DFT results

* orthorhombic Co$_2$La$_2$S$_5$ in Pnma, no. 62: r2SCAN+rVV10 min(E$_{non}$-FM) − E$_{FM}$ -44 meV per magnetic atom
* Fe12V5O26(PO4) in C2: r2SCAN+U min(E$_{non}$-FM) − E$_{FM}$ -71 meV per magnetic atom
* triclinic W$_4$HfO$_{12}$ in P-1, no. 2: r2SCAN+U min(E$_{non}$-FM) − E$_{FM}$ -13 meV per magnetic atom
* tetragonal HgCuO$_2$ in P4$_1$2$_1$2, no. 92: r2SCAN+U min(E$_{non}$-FM) − E$_{FM}$ -114 meV per magnetic atom
* tetragonal FeF$_5$ in I4$_1$md, no. 109: r2SCAN+U min(E$_{non}$-FM) − E$_{FM}$ -84 meV per magnetic atom
* monoclinic GeW$_2$O$_7$ in C2/c, no. 15: r2SCAN+U+rVV10 min(E$_{non}$-FM) − E$_{FM}$ -3.4 meV per magnetic atom
* tetragonal CuPd$_2$Ni$_2$ in I4/mmm, no. 139: DFT (r2SCAN) min(E$_{non}$-FM) − E$_{FM}$ 5 meV per magnetic atom
* monoclinic VBSeS$_3$ in C2/m, no. 12: r2SCAN+rVV10 (remark: the magnetic order is undecided) min(E$_{non}$-FM) − E$_{FM}$ 0.0 meV per magnetic atom
* rhombohedral TiRhGaFe$_2$Mn$_7$Mg$_{11}$Ge$_7$O$_{40}$ in R3m, no. 160: r2SCAN+U (remark: the magnetic order is undecided) min(E$_{non}$-FM) − E$_{FM}$ -145 meV per magnetic atom
* Li27Mg6Mn5N22 in P1: r2SCANh (remark: the magnetic order is undecided) min(E$_{non}$-FM) − E$_{FM}$ 5 meV per magnetic atom
* hexagonal Ga$_2$Mn$_2$O$_5$ in P6$_3$/mmc, no. 194: r2SCAN+U min(E$_{non}$-FM) − E$_{FM}$ -140 meV per magnetic atom
* trigonal RuIn$_2$O$_5$ in P-3c1, no. 165: DFT (r2SCAN) (remark: the magnetic order is undecided) min(E$_{non}$-FM) − E$_{FM}$ -0.1 meV per magnetic atom